{"formula": "LiCuMn2O8(O2)", "sg": "P1", "xc": "DFT-PBE", "volume [Å³/atom]": 21}
{"formula": "Ni6Si2B", "sg": "P-62m", "xc": "DFT-PBEsol", "net moment [μB/atom]": 0.0}
{"formula": "CsCr2NSe2", "sg": "Pmm2", "xc": "DFT-PBE", "energy of formation [eV/atom]": -0.6}
{"formula": "Tl2Te", "sg": "Immm", "xc": "DFT-r2SCAN", "energy of formation [eV/atom]": -0.3, "measured": "Tl2Te (C2/c): formation enthalpy -19.2 kcal/mol (298 K)"}
{"formula": "Ca2ZnBi2", "sg": "Pmc21", "xc": "r2SCAN+rVV10", "volume [Å³/atom]": 29}
{"formula": "Li7YbBi3", "sg": "I4mm", "xc": "r2SCAN+rVV10", "net moment [μB/atom]": 0.0}
{"formula": "Mg2NiIrO6", "sg": "P-1", "xc": "r2SCAN+U", "volume [Å³/atom]": 11}
{"formula": "HfTiAs", "sg": "I4/mmm", "xc": "DFT-r2SCAN", "energy of formation [eV/atom]": -1.0}
{"formula": "CsHgAs", "sg": "P63/mmc", "xc": "r2SCAN+rVV10", "energy of formation [eV/atom]": -0.5}
{"formula": "NaLi2B2O4F", "sg": "Amm2", "xc": "DFT-r2SCAN", "net moment [μB/atom]": 0.0}
{"formula": "Ag2SrSiS4", "sg": "I-42m", "xc": "DFT-HSE06", "calculated least direct gap [eV]": 2.34}
{"formula": "SrMgSnS4", "sg": "I-4", "xc": "DFT-r2SCAN", "net moment [μB/atom]": 0.0}
{"formula": "TiOsP", "sg": "Ima2", "xc": "DFT-PBE", "net moment [μB/atom]": 0.0}
{"formula": "Cs2LiPO4", "sg": "Cmc21", "xc": "DFT-HSE06", "calculated least direct gap [eV]": 6.11, "density [g/cm³]": 4.21, "energy above competing phases [meV/atom]": -19}
{"formula": "Sc3SnB4", "sg": "P-6m2", "xc": "DFT-PBE", "energy of formation [eV/atom]": -0.8}
{"formula": "Fe2CrVO6", "sg": "R3", "xc": "r2SCAN+U", "energy of formation [eV/atom]": -2.1}
{"formula": "alpha-BaSn(PO4)2", "xc": "DFT-PBE", "calculated band gap [eV]": 3.7, "measured": "optical gap 3.65 eV (UV absorption edge, UV-Vis absorption)"}
{"formula": "cubic spinel CdCr2O4", "xc": "r2SCAN+rVV10", "energy of formation [eV/atom]": -2.2}
{"formula": "orthorhombic Ag2SO4", "xc": "DFT-PBE", "net moment [μB/atom]": 0.0}
{"formula": "ZrNi4As2", "sg": "P42/mnm", "xc": "DFT-PBE", "energy of formation [eV/atom]": -0.6}
{"formula": "double perovskite Ba2LuSbO6", "xc": "r2SCANh", "calculated band gap [eV]": 5.4}
{"formula": "LiBe2MoO4", "sg": "R-3m", "xc": "r2SCAN+U", "volume [Å³/atom]": 9}
{"formula": "V3W2Os3", "sg": "Pmm2", "xc": "DFT-r2SCAN", "net moment [μB/atom]": 0.0}
{"formula": "CaMoO3", "sg": "P-1", "xc": "r2SCAN+U", "net moment [μB/atom]": 0.0}
{"formula": "U6C5As3", "sg": "C2/m", "xc": "DFT-r2SCAN", "energy of formation [eV/atom]": -0.6}
{"formula": "Mn2Ir2Al", "sg": "I4/mmm", "xc": "DFT-r2SCAN", "gain of a non-collinear order over the lowest collinear one [meV per magnetic atom]": 4.8, "gain of a non-collinear order with the crystal held [meV per magnetic atom]": 4.0, "gain of a non-coplanar order over the lowest flat or collinear one [meV per magnetic atom]": 0.0, "gain of the lowest order found, collinear or not, over the try's own [meV per magnetic atom]": 4.8, "angle between the nearest spins that lie on no one line [°]": 116, "net moment per magnetic atom with spins free to turn [μB]": 0.00}
{"formula": "NaCrTe", "sg": "P4/nmm", "xc": "DFT-r2SCAN", "energy of formation [eV/atom]": -0.6}
{"formula": "VO2", "sg": "Pca21", "case": "double counting: following, kelvin: 600", "xc": "PBEsol+DMFT at 600 K", "magnetic ions' share of the states at the poorer edge of the gap by DMFT, taken as 0 if there is no gap or a wide band sets it [%]": 0.0}
{"formula": "Cs4SrV2O8", "sg": "R-3m", "xc": "DFT-PBE", "density [g/cm³]": 3.81, "energy above competing phases [meV/atom]": -42, "cohesive energy [eV/atom]": 5.08}
{"formula": "antifluorite Li2Te", "xc": "DFT-HSE06", "calculated least direct gap [eV]": 4.04}
{"formula": "Rb2Mn2OSe2", "sg": "I4/mmm", "xc": "DFT-r2SCAN", "energy of formation [eV/atom]": -1.3}
{"formula": "Ra2HgWO6", "sg": "I4/m", "xc": "r2SCANh", "calculated band gap [eV]": 3.4}